Simulation summary

At the ωB97X-D3(BJ) level, the transition state of the gas-phase oxidative addition IrCl(CO)3 + HCl → IrHCl2(CO)3 (singlet path) shows a Cl-H distance (breaking bond) of 1.65 Å, a Cl-H Mayer bond order (breaking bond) of 0.42, a Ir-Cl distance (forming bond) of 2.59 Å, a Ir-Cl Mayer bond order (forming bond) of 0.41, a Ir-H distance (forming bond) of 1.65 Å and a Ir-H Mayer bond order (forming bond) of 0.53.